{"compound": "lutetium scandium copper oxide (LuScCu4O8)", "space_group": "I-4", "method": "HISS", "theoretical band-gap energy [eV]": 0.0}
{"compound": "zinc-blende BN", "system": "[110]–[001] shear strain: +0.75%", "method": "LDA", "theoretical band-gap energy [eV]": 4.4, "expt.": "unstrained BN (cubic, F-43m): band gap 6.5 eV"}
{"compound": "zirconium nickel silicide (ZrNi2Si2)", "space_group": "I4/mmm", "system": "(001) biaxial strain, ε_∥ = +2.4%, ε_⊥ = 0", "method": "HSE06", "theoretical band-gap energy [eV]": 0.0}
{"compound": "Nb2RuNi intermetallic", "space_group": "P4/mmm", "method": "LDA", "theoretical band-gap energy [eV]": 0.0}